Simulation summary

r²SCAN gives LiTl2GaF6 (P-3m1) a mean electron mass of 0.56 m_e.
HISS predicts that CsKPdI4 (Pmmm) has a mean electron mass of 0.69 m_e.